First-principles data

At the PBEsol on HSE06 geometries level, Cu on the Zn site in wurtzite ZnO (charge 0, spin 1/2, about Cs symmetry, nucleus: Zn with 4 O at 1.97 to 1.98 Å, 3.22 Å from the atom with the most spin, mean of 2 alike) (remark: not a gapped ground state in this method; its structure isn't quite that of the measured centre) shows a C_Q(⁶⁷Zn) of 2.38 MHz and a spin density integrated over the atom's Voronoi cell of 0.006 electrons.